Simulation summary

crystal	space group	case	theory	result
Co3Ga4	Cmmm	(010) surface, slab: large	r²SCAN	adsorption energy E_ads of C at the r2SCAN level 2.91 eV; adsorption energy E_ads of O at the r2SCAN level -0.16 eV; r2SCAN-calculated ΔΔE_ads(C − O) 3.08 eV
B2 AlRu(110)	Pm-3m	slab: large	r²SCAN	adsorption energy E_ads of C at the r2SCAN level 1.33 eV; adsorption energy E_ads of O at the r2SCAN level -0.77 eV; r2SCAN-calculated ΔΔE_ads(C − O) 2.10 eV
monoclinic AuAgPt4(001)	C2/m	-	r²SCAN	adsorption energy E_ads of C at the r2SCAN level 4.66 eV; *CH3 adsorption energy ΔE from r2SCAN 0.89 eV; r²SCAN adsorption energy difference ΔE_C − ΔE_CH3 3.77 eV
orthorhombic MnP	Pnma	(101) surface, slab: large	r²SCAN	adsorption energy E_ads of C at the r2SCAN level 3.92 eV; adsorption energy E_ads of O at the r2SCAN level 0.50 eV; r2SCAN-calculated ΔΔE_ads(C − O) 3.41 eV
orthorhombic GaMoB(010)	Cmcm	slab: large	r²SCAN	adsorption energy E_ads of C at the r2SCAN level 2.60 eV; adsorption energy E_ads of O at the r2SCAN level -0.11 eV; r2SCAN-calculated ΔΔE_ads(C − O) 2.71 eV
tetragonal Mo2MgSi2(211)	P4/mbm	slab: large	r²SCAN	adsorption energy E_ads of C at the r2SCAN level 1.09 eV; adsorption energy E_ads of O at the r2SCAN level -1.73 eV; r2SCAN-calculated ΔΔE_ads(C − O) 2.81 eV
cubic Co10GeB3(111)	Fm-3m	-	r²SCAN	adsorption energy E_ads of C at the r2SCAN level 2.58 eV; *CH3 adsorption energy ΔE from r2SCAN 0.32 eV; r²SCAN adsorption energy difference ΔE_C − ΔE_CH3 2.26 eV
hexagonal Ga2Mo2C(0001)	P63/mmc	slab: large	r²SCAN	adsorption energy E_ads of C at the r2SCAN level 1.94 eV; adsorption energy E_ads of O at the r2SCAN level -0.93 eV; r2SCAN-calculated ΔΔE_ads(C − O) 2.86 eV
orthorhombic Al2Be7Pd9(010)	Cmmm	-	r²SCAN	adsorption energy E_ads of C at the r2SCAN level 4.35 eV; *CH3 adsorption energy ΔE from r2SCAN 0.72 eV; r²SCAN adsorption energy difference ΔE_C − ΔE_CH3 3.62 eV
MoSi2	Fddd	(001) surface, slab: large	r²SCAN	adsorption energy E_ads of C at the r2SCAN level 1.69 eV; adsorption energy E_ads of O at the r2SCAN level -0.87 eV; r2SCAN-calculated ΔΔE_ads(C − O) 2.56 eV
tetragonal AlRu4TiGe2(101)	I4/mmm	slab: large	r²SCAN	adsorption energy E_ads of C at the r2SCAN level 1.94 eV; adsorption energy E_ads of O at the r2SCAN level -1.14 eV; r2SCAN-calculated ΔΔE_ads(C − O) 3.08 eV
Mo2ZnSi2	P4/mbm	(211) surface, slab: large	r²SCAN	adsorption energy E_ads of C at the r2SCAN level 2.09 eV; adsorption energy E_ads of O at the r2SCAN level -1.00 eV; r2SCAN-calculated ΔΔE_ads(C − O) 3.08 eV
Pd4In3Ga	P31	(10-11) surface, slab: large	r²SCAN	adsorption energy E_ads of C at the r2SCAN level 3.90 eV; *CH3 adsorption energy ΔE from r2SCAN 0.77 eV; r²SCAN adsorption energy difference ΔE_C − ΔE_CH3 3.13 eV
orthorhombic ordered Ba0.5Sr0.5Rh2As2(010)	Cmmm	-	r²SCAN	adsorption energy E_ads of C at the r2SCAN level 3.38 eV
B1 HfC(100)	-	-	r²SCAN	adsorption energy E_ads of C at the r2SCAN level 2.61 eV
tetragonal ordered MnCoNiSn0.5Ge0.5(112)	P-4m2	-	r²SCAN	adsorption energy E_ads of C at the r2SCAN level 1.98 eV; adsorption energy E_ads of O at the r2SCAN level -0.59 eV; r2SCAN-calculated ΔΔE_ads(C − O) 2.56 eV
tetragonal ordered MgCoSn0.5Ge0.5(001)	P4/nmm	slab: large	r²SCAN	adsorption energy E_ads of C at the r2SCAN level 3.90 eV; *CH3 adsorption energy ΔE from r2SCAN 0.93 eV; r²SCAN adsorption energy difference ΔE_C − ΔE_CH3 2.97 eV
MgCuGa2	Cmcm	(010) surface, slab: large	r²SCAN	adsorption energy E_ads of C at the r2SCAN level 2.73 eV; *CO adsorption energy ΔE from r2SCAN -0.61 eV; r²SCAN adsorption energy difference ΔE_C − ΔE_CO 3.33 eV
Mo3Pt2N	P4132	(221) surface, slab: large	r²SCAN	adsorption energy E_ads of C at the r2SCAN level 1.32 eV; adsorption energy E_ads of O at the r2SCAN level -1.98 eV; r2SCAN-calculated ΔΔE_ads(C − O) 3.30 eV
tetragonal Pt2FeHf(112)	I4/mmm	slab: large	r²SCAN	adsorption energy E_ads of C at the r2SCAN level 2.55 eV; adsorption energy E_ads of O at the r2SCAN level -1.30 eV; r2SCAN-calculated ΔΔE_ads(C − O) 3.85 eV
orthorhombic PtIrKSiAs(001)	Imm2	slab: large	r²SCAN	adsorption energy E_ads of C at the r2SCAN level 4.47 eV